Computed values

Calculations on the addition Nb((CH3)3CN)(N(CH3)2)3(g) + BCl3(g) → Nb(BCl2NC(CH3)3)(N(CH3)2)3Cl(g) with ωB97X-D3(BJ) yield a molar entropy of the transition structure for elementary step 1 of 2 on the singlet PES relative to the separated reactants (298 K, 1 bar) of -185.7 J/(mol K) and a zero-point energy contribution to the transition-state enthalpy relative to the separated reactants (singlet pathway, step 1 of 2) of 4.0 kJ/mol. Calculations on the gas-phase protolysis Sc(acac)3 + HI → Sc(acac)2I + Hacac (Hacac: acetylacetone (enol), acac: acetylacetonate) with ωB97X-D3(BJ) yield a molar entropy of the transition structure for elementary step 1 of 2 on the singlet PES relative to the separated reactants (298 K, 1 bar) of -160.6 J/(mol K) and a zero-point energy contribution to the transition-state enthalpy relative to the separated reactants (singlet pathway, step 1 of 2) of 2.2 kJ/mol.